Simulation summary

r²SCAN predicts that Tl2Hg3Se4 (space group C2/c) has a cohesive energy of 2.09 eV per atom.